Calculated properties

1. CsMo30Sb12P24 (Pmm2), element: Sb: r2SCAN+rVV10, calibrated ¹²¹Sb Mössbauer isomer shift -1.69 mm/s